First-principles data

When the reaction MoHCp(CO)3* → MoH(cyclo[CCHCHCHCH])(CO)3* + H* on Mo(110) precovered with 9.1 CO per nm² (surface cell area 1.75 nm²) is calculated with harmonic transition-state theory on r2SCAN+rVV10//rev-vdW-DF2 (remark: the same calculation in rev-vdW-DF2 missed its lab check on clean surfaces' barriers; the barrier may be too high, as the path starts above the reactants' lowest state; a lower path, on which other bonds change too, may exist; may be too fast, as any rise to the separated fragments isn't counted), the log₁₀ of the forward rate constant k<sub>f</sub> (s⁻¹) at 200 °C is -17.4, the log₁₀ of the forward rate constant k<sub>f</sub> (s⁻¹) at 300 °C is -12.0 and the log₁₀ of the forward rate constant k<sub>f</sub> (s⁻¹) at 400 °C is -8.1.

We ran harmonic transition-state theory on rev-vdW-DF2 on the reaction Al(CH3)2(Cp)* → Al(CH3)(Cp)* + CH3* on Al/Ni-terminated NiAl(110) (remark: this method missed its lab check on barriers; an adsorbate's ring lies on the surface, and has nearly left its metal) and found that its log₁₀ of the forward rate constant k<sub>f</sub> (s⁻¹) at 200 °C is 9.0, its log₁₀ of the forward rate constant k<sub>f</sub> (s⁻¹) at 300 °C is 9.8 and its log₁₀ of the forward rate constant k<sub>f</sub> (s⁻¹) at 400 °C is 10.3.

When the reaction Rh(EtCp)(chd)* → Rh(cyclo[CH2CHCHCHCHCH])(EtCp)* + H* on Rh(111) precovered with 5.7 NH per nm² (1.57 nm² cell, chd: 1,3-cyclohexadiene) is calculated with harmonic transition-state theory on RPBE//rev-vdW-DF2 (remark: may be too fast, as any rise to the separated fragments isn't counted; the reactant is unbound in this method, so this means little), the log₁₀ of the forward rate constant k<sub>f</sub> (s⁻¹) at 200 °C is -1.1, the log₁₀ of the forward rate constant k<sub>f</sub> (s⁻¹) at 300 °C is 1.4 and the log₁₀ of the forward rate constant k<sub>f</sub> (s⁻¹) at 400 °C is 3.2.

When CH<sub>4</sub>* → CH<sub>3</sub>* + H* on a NiSi(111) slab (Ni/Si-terminated) with a preadsorbed CH<sub>3</sub> coverage of 5.2 nm⁻² (surface cell area 1.16 nm²) is calculated with harmonic transition-state theory on RPBE//rev-vdW-DF2, the log₁₀ of the forward rate constant k<sub>f</sub> (s⁻¹) at 200 °C is -10.7, the log₁₀ of the forward rate constant k<sub>f</sub> (s⁻¹) at 300 °C is -7.0, the log₁₀ of the forward rate constant k<sub>f</sub> (s⁻¹) at 400 °C is -4.4, the log10 of the backward rate constant in site⁻¹ s⁻¹ at 300 °C and unit coverages is 7.3 and the log10(reaction probability per collision from the gas) at 300 °C, site blocking by the layer ignored is -20.9.

When the dissociation of Al(N(CH<sub>3</sub>)<sub>2</sub>)2(Cp)* into Al(N(CH<sub>3</sub>)<sub>2</sub>)(Cp)* and N(CH<sub>3</sub>)<sub>2</sub>* on Al/Ru-terminated RuAl(110) is calculated with harmonic transition-state theory on optB88-vdW//rev-vdW-DF2 (remark: the same calculation in rev-vdW-DF2 missed its lab check on barriers; an adsorbate's ring lies on the surface, and has nearly left its metal), the log₁₀ of the forward rate constant k<sub>f</sub> (s⁻¹) at 200 °C is 0.6, the log₁₀ of the forward rate constant k<sub>f</sub> (s⁻¹) at 300 °C is 2.8, the log₁₀ of the forward rate constant k<sub>f</sub> (s⁻¹) at 400 °C is 4.4 and the log10 of the backward rate constant in site⁻¹ s⁻¹ at 300 °C and unit coverages is 6.8.

We ran harmonic transition-state theory on rev-vdW-DF2 on the splitting of adsorbed cod into adsorbed cyclo[CCH<sub>2</sub>CH<sub>2</sub>CHCHCH<sub>2</sub>CH<sub>2</sub>CH] and adsorbed H on Ir(100) (cod: 1,5-cyclooctadiene) (remark: this method missed its lab check on barriers) and found that its log₁₀ of the forward rate constant k<sub>f</sub> (s⁻¹) at 200 °C is 9.2, its log₁₀ of the forward rate constant k<sub>f</sub> (s⁻¹) at 300 °C is 9.9, its log₁₀ of the forward rate constant k<sub>f</sub> (s⁻¹) at 400 °C is 10.5, its log10 of the backward rate constant in site⁻¹ s⁻¹ at 300 °C and unit coverages is 6.5 and its log₁₀ of the surface reaction probability per collision from the gas phase at 300 °C is 0.0.

We ran harmonic transition-state theory on RPBE//rev-vdW-DF2 on (CH₃)₂NNH₂(ads) → CH₃N(CH₂)NH₂(ads) + H(ads) on Ru(0001) at a NH precoverage of 9.8 nm⁻² (A = 1.02 nm²) (remark: the layer rearranges into a higher form than its reference, and a lower one may exist; may be too fast, as any rise to the separated fragments isn't counted) and found that its log₁₀ of the forward rate constant k<sub>f</sub> (s⁻¹) at 200 °C is -8.1, its log₁₀ of the forward rate constant k<sub>f</sub> (s⁻¹) at 300 °C is -4.7, its log₁₀ of the forward rate constant k<sub>f</sub> (s⁻¹) at 400 °C is -2.4 and its log10(reaction probability per collision from the gas) at 300 °C, site blocking by the layer ignored is -21.8.

We ran harmonic transition-state theory on RPBE//rev-vdW-DF2 on the reaction Cu(P(CH3)3)(acac)* → Cu(acac)* + P(CH3)3* on Al-terminated θ-CuAl2(001) precovered with 1.6 acac per nm² (1.83 nm² cell, acac: acetylacetonate) (remark: the surface itself rearranges; an adsorbed state may be short-lived; it may split as it lands; the saddle has no imaginary mode on a rigid slab; may be too fast, as any rise to the separated fragments isn't counted) and found that its log₁₀ of the forward rate constant k<sub>f</sub> (s⁻¹) at 200 °C is 2.3, its log₁₀ of the forward rate constant k<sub>f</sub> (s⁻¹) at 300 °C is 4.1 and its log₁₀ of the forward rate constant k<sub>f</sub> (s⁻¹) at 400 °C is 5.3.

When the reaction AlH2I* → AlH2* + I* on Al/Cu-terminated η2-CuAl(001) (axes b < c < a) is calculated with harmonic transition-state theory on rev-vdW-DF2 (remark: this method missed its lab check on barriers), the log₁₀ of the forward rate constant k<sub>f</sub> (s⁻¹) at 200 °C is 11.4, the log₁₀ of the forward rate constant k<sub>f</sub> (s⁻¹) at 300 °C is 11.6, the log₁₀ of the forward rate constant k<sub>f</sub> (s⁻¹) at 400 °C is 11.7, the log10 of the backward rate constant in site⁻¹ s⁻¹ at 300 °C and unit coverages is 10.1 and the log₁₀ of the surface reaction probability per collision from the gas phase at 300 °C is 0.0.

When the cyclo[C(CH<sub>2</sub>)CHCCHCH]* → cyclo[C(CH<sub>2</sub>)CCCHCH]* + H* step on D0₂₃-ZrAl<sub>3</sub>(110) (Al termination) is calculated with harmonic transition-state theory on optB88-vdW//rev-vdW-DF2 (remark: the same calculation in rev-vdW-DF2 missed its lab check on barriers), the log₁₀ of the forward rate constant k<sub>f</sub> (s⁻¹) at 200 °C is 5.5, the log₁₀ of the forward rate constant k<sub>f</sub> (s⁻¹) at 300 °C is 6.8, the log₁₀ of the forward rate constant k<sub>f</sub> (s⁻¹) at 400 °C is 7.8 and the log10 of the backward rate constant in site⁻¹ s⁻¹ at 300 °C and unit coverages is 4.5.

When splitting of chemisorbed SiHBr into adsorbed SiBr and a hydrogen adatom on Si-terminated Mo<sub>5</sub>Si<sub>3</sub>(110) is calculated with harmonic transition-state theory on RPBE//rev-vdW-DF2, the log₁₀ of the forward rate constant k<sub>f</sub> (s⁻¹) at 200 °C is 9.0, the log₁₀ of the forward rate constant k<sub>f</sub> (s⁻¹) at 300 °C is 9.7, the log₁₀ of the forward rate constant k<sub>f</sub> (s⁻¹) at 400 °C is 10.1 and the log10 of the backward rate constant in site⁻¹ s⁻¹ at 300 °C and unit coverages is 7.4.

When the reaction Al(EtCp)(CH3)* → Al(CH3)* + (EtCp)* on Al/Co-terminated CoAl(110) is calculated with harmonic transition-state theory on rev-vdW-DF2 (remark: this method missed its lab check on barriers; an adsorbate's ring lies on the surface, and has nearly left its metal), the log₁₀ of the forward rate constant k<sub>f</sub> (s⁻¹) at 200 °C is 7.7, the log₁₀ of the forward rate constant k<sub>f</sub> (s⁻¹) at 300 °C is 8.7 and the log₁₀ of the forward rate constant k<sub>f</sub> (s⁻¹) at 400 °C is 9.4.